{"compound": "amorphous SiO₂ with a surface OH density of 4.1 nm⁻²", "system": "reaction O-H* + WF6 → O-WF5* + HF (first ligand exchange), cell area 1.45 nm²", "method": "transition-state theory on HSE06-D3(BJ)//r2SCAN+rVV10", "remark": "r2SCAN+rVV10 missed its lab check on barriers; one patch of a glass that a learned potential made; the products lie above the transition state", "log10 of the barrier-crossing rate in s⁻¹ per vacant site from the gas phase at 100 °C and 1 Torr": -0.4, "log10 of the barrier-crossing rate in s⁻¹ per vacant site from the gas phase at 200 °C and 1 Torr": -0.1, "log10 of the barrier-crossing rate in s⁻¹ per vacant site from the gas phase at 300 °C and 1 Torr": 0.1, "log10 of the barrier-crossing rate in s⁻¹ per vacant site from the gas phase at 400 °C and 1 Torr": 0.3, "log_10 k(100 °C) for barrier crossing by the adsorbed reactant (k in s⁻¹)": 2.2, "log_10 k(200 °C) for barrier crossing by the adsorbed reactant (k in s⁻¹)": 4.2}
{"compound": "otherwise H-covered Si(110)", "system": "reaction SnCl2(g) → SnCl2* (addition to dangling bonds; the Sn atom bridges the two sites) at two bonded surface atoms (bare Si and bare Si), 1.25 nm² cell", "method": "transition-state theory on RPBE//r2SCAN+rVV10", "remark": "r2SCAN+rVV10 missed its lab check on barriers; a barrierless path may exist; a lower path may exist", "log10 r (r in s⁻¹ per free site), from the gas phase at 1 Torr and 800 °C": 1.6, "log10 r (r in s⁻¹ per free site), from the gas phase at 1 Torr and 1000 °C": 1.6, "base-10 logarithm of the rate constant (s⁻¹) at 400 °C, with the adsorbed state as the initial state": 11.4, "base-10 logarithm of the rate constant (s⁻¹) at 600 °C, with the adsorbed state as the initial state": 11.7, "base-10 logarithm of the rate constant (s⁻¹) at 800 °C, with the adsorbed state as the initial state": 11.8}
{"compound": "adsorbate-free Si₀.₅Ge₀.₅(001)-(2×1) with its in-plane lattice constrained to that of Si (−2.0%)", "system": "reaction SiH4(g) → SiH3* + H* (dissociative adsorption) at the two atoms of one dimer (bare Ge and bare Ge), 2.36 nm² supercell", "method": "transition-state theory on rev-vdW-DF2//r2SCAN+rVV10", "remark": "r2SCAN+rVV10 missed its lab check on barriers; one random arrangement of the alloy", "log10 r (r in s⁻¹ per free site), from the gas phase at 1 Torr and 400 °C": -0.6, "log10 r (r in s⁻¹ per free site), from the gas phase at 1 Torr and 600 °C": 0.3, "log10 r (r in s⁻¹ per free site), from the gas phase at 1 Torr and 800 °C": 0.9, "log10 r (r in s⁻¹ per free site), from the gas phase at 1 Torr and 1000 °C": 1.4, "base-10 logarithm of the rate constant (s⁻¹) at 400 °C, with the adsorbed state as the initial state": 6.6, "base-10 logarithm of the rate constant (s⁻¹) at 600 °C, with the adsorbed state as the initial state": 7.8}